Calculations on the reaction N(g) → N(surface) on (010)-oriented NiSi (Pnma axes, b shortest) with 7.1 nitrogen atoms per square nanometer adsorbed on its previously bare surface (A = 1.13 nm² per surface cell) with r2SCAN+rVV10 (remark: not checked against measurements; a rebuilt layer, which a real surface needn't reach; the starting surface has a lower form) yield a mean reaction energy between zero coverage and this coverage of -6.00 eV. Calculations on a Ge vacancy near the interface of HfO2 on Ge(001) (1.8 Å into the Ge from interface 1, the upper (001) face of Ge against HfO2, at a site bonded to 4 Ge, Fermi level at the VBM of Ge, against Ge) with r2SCAN meta-GGA (remark: one site in one model; includes a wider rearrangement of the stack; not converged with the cell's size; not checked against measurements) yield a formation energy, charge state +1 of -0.76 eV, a formation energy, charge state 0 of 0.72 eV, a formation energy, charge state -1 of 0.22 eV, a formation energy, charge state -2 of 0.80 eV, a formation energy, charge state -3 of 2.47 eV and a formation energy, charge state -4 of 3.39 eV. Calculations on a substitutional vanadium impurity at the Si site complexed with a substitutional Cl impurity at the C site in 4H-SiC (most stable configuration of each charge state) with DD-r2SCAN (remark: not checked against measurements) yield a relaxation volume in charge state +3 with the Fermi level at the valence band maximum of 12.5 Å³, a relaxation volume for q = +3, EF at the CBM of 13.9 Å³, a gradient of formation energy against tensile biaxial strain, (001) plane, charge +3, p-type limit (EF at VBM) of -554 meV/%, a strain sensitivity of the defect formation energy under [100] uniaxial tensile stress, signed minimum over orientations (q = +3, Fermi level at VBM) of -223 meV/% and a maximum strain derivative of the defect formation energy over orientations, uniaxial tension along [100], charge state +3, Fermi level at the VBM of -217 meV/%. With r2SCAN+rVV10, we obtain for the reaction O-H* + Cr(acac)3 → O-Cr(acac)2* + Hacac (first ligand exchange) on α-cristobalite SiO2(101) surface with a single-silanol density of 4.9 nm⁻² (lateral cell area of 1.63 nm²) (remark: not checked against measurements) a desorption energy E_des (gaseous product) of 1.47 eV. With HSE06 hybrid DFT, we obtain for C_i near SiO2 on polar-face 4H-SiC (model 3) (4.8 Å into the amorphous SiO2 from interface 1, the Si face, (0001), of 4H-SiC against SiO2, bonded to 1 O + 1 Si at charge +2, bonded to 1 O + 2 Si at charge -2) (remark: one site in one model; one charge is only metastable; includes a wider rearrangement of the stack; the defect moves or rebonds away from this site; its depth differs with its charge; this method missed its lab check) a defect level (+1/0) above EV of 4H-SiC of -0.09 eV, an E_CBM − ε(+1/0) in 4H-SiC of 3.22 eV, a (+1/0) charge transition level above the VBM of amorphous SiO2 of 2.57 eV, a separation between the amorphous SiO2 conduction-band edge and the +1/0 trap level, EC − Et of 4.90 eV, a defect level (0/-1) above EV of 4H-SiC of 3.41 eV and an E_CBM − ε(0/-1) in 4H-SiC of -0.27 eV. With LAK ΔSCF on r2SCAN geometries, we obtain for an In atom (neighbours O at 2.12, 2.23, 2.24, 2.25, 2.45 and 2.52 Å; H at 1.91 Å; nearest metal In at 3.22 Å; 1.91 Å from the defect) at interstitial H (charge -1; as H on metal; nearest metals In at 1.9 Å, In at 2.0 Å, In at 2.8 Å, In at 3.3 Å and In at 3.6 Å) in a-In2O3 (remark: not checked against measurements; a learned potential made the glass; usually not the lowest form at this charge; without the cell's charged background, about 0.2 eV higher per unit of positive charge) an indium 3d core-level binding energy minus its mean value in the film without defects of -0.17 eV. Calculations on the transition state of the gas-phase addition Mo((CH3)3CN)2(N(CH3)2)2 + N2H4 → Mo((CH3)3CNH)((CH3)3CN)(N(CH3)2)2(NH2NH) (reaction path with 2S+1 = 1) with ωB97X-D3(BJ) yield an interatomic distance R(H-N) of the cleaving bond of 1.32 Å, a MBO(H–N) for the breaking bond of 0.41, an incipient Mo–N bond distance of 2.30 Å, a Mayer bond order of the incipient Mo···N bond of 0.67, an incipient H–N bond distance of 1.26 Å and a Mayer bond order of the incipient H···N bond of 0.45. With HSE06 hybrid DFT, we obtain for Li in an interstitial position (Li_i) in cubic ordered Mg0.75Cd0.25Te (P-43m) (alloy with an ordered atomic arrangement) (remark: the carriers may be the host's own; a lower state may be missing; a further charge may be stable; this method missed its lab check) a single stable charge state of the dopant of 1 e. Calculations on an O atom (bonded to 4 Ga; to 3 Ga without the defect; 2.64 Å from the defect) at an O vacancy (charge +2; the missing O was bonded to 3 Ga; nearest metals Ga at 1.9 Å, Ga at 1.9 Å, Ga at 2.0 Å, Ga at 3.1 Å and Ga at 3.2 Å) in amorphous Ga2O3 with HSE06 on r2SCAN geometries (remark: such values missed their lab check; a learned potential made the glass) yield a ¹⁷O NMR quadrupolar coupling parameter C_Q of 4.98 MHz. Calculations on the reaction (O)2AlMe* + H2O → (O)2Al(OH)* + CH4 (co-reactant's ligand exchange; following O-H* + AlMe3 → O-AlMe2* + CH4 and then O-H* + O-AlMe2* → (O)2AlMe* + CH4; the grafted Al is bonded to two O and one OH of the surface) on OH-terminated α-Al2O3(0001) with a bridging-OH coverage of 15.3 per nm² (lateral cell area of 1.37 nm²) with transition-state theory on r2SCAN+rVV10 (remark: this method missed its lab check on barriers) yield a log₁₀ of the first-order rate constant for reaction from the adsorbed state, in s⁻¹, at 300 °C of 3.0 and a log₁₀ of the first-order rate constant for reaction from the adsorbed state, in s⁻¹, at 400 °C of 4.4. Calculations on off-center B on Mo's site in MoSi2 (I4/mmm) with r2SCAN meta-GGA (remark: not checked against measurements; only metastable, as the same atoms are lower as a pair) yield a defect formation energy relative to the lowest-energy B site at the Si-rich limit where a native defect becomes spontaneous of 0.69 eV. Calculations on W on Hf's site next to Y on Hf's site in HfZrO4 (Pc) (an ordered alloy, in its lowest form at each charge) with r2SCAN meta-GGA (remark: not checked against measurements) yield a donor level (+1/0) above Ev of 2.65 eV, a d(ET − EV)/dp, +1/0 level of 2 meV/GPa and a pressure coefficient of the (+1/0) transition level relative to the conduction band, as depth below the CBM of 11 meV/GPa. Calculations on an ordered monolayer of the phosphonic acid C6H6F9O3P (R-PO(OH)2 → RPO3H* + ½ H2, R = 1H,1H,2H,2H-perfluorohexyl) on clean (100) facet of TiN (coverage 2.8 molecules nm⁻², 1 per surface cell) with optB88-vdW on rev-vdW-DF2 geometries (remark: not checked against measurements) yield a grafting energy per molecule from the vapour onto the ungrafted surface (favourable when negative) of -3.59 eV. With r2SCAN+rVV10, we obtain for a bilayer of GaSe-type GaInS2 (S-In-Ga-S from the bottom) on SnS2 with its upper layer shifted 7/12 of the cell's long diagonal from AbC CaaC stacking (planes lettered upward from the bottom, anions in caps, common lattice by strain, AbC AbbA at slide fraction 1/3) (remark: not checked against measurements) an energy relative to AbC AbbA stacking of 5.70 meV per unit cell, a van der Waals gap (distance between facing atomic planes) of 3.147 Å and a change in electrostatic potential from the bottom vacuum to the top vacuum of 434.5 mV. Calculations on the reaction Ru(PhEt)(chd)(g) + 16 H2O(g) → Ru(s) + C6H6(g) + 8 CO2(g) + 22 H2(g) (PhEt: ethylbenzene, chd: 1,3-cyclohexadiene) with ωB97M(2) with measured sublimation enthalpies (remark: the same calculation in ωB97M-V missed its lab check) yield a ΔH_rxn(298 K) of 6.68 eV. Calculations on the reaction Al(CH3)Cl2* → Al(CH3)Cl* + Cl* on Al/Co-terminated CoAl(110) precovered with 13.2 Al per nm² (0.91 nm² cell) with optB88-vdW//rev-vdW-DF2 (remark: the same calculation in rev-vdW-DF2 missed its lab check on clean surfaces' barriers; a bond is so stretched that an adsorbate may be little more than its pieces; the saddle has no imaginary mode on a rigid slab; a reactant or product has no intact minimum; further bonds break past the saddle) yield a barrier height from the adsorbed reactant to the transition state of 0.35 eV.